Computed values

Task: estimate the r2SCAN meta-GGA result for Y2ZnAl6 (space group C2/m).
Answer: volume 19.0 Å³ per atom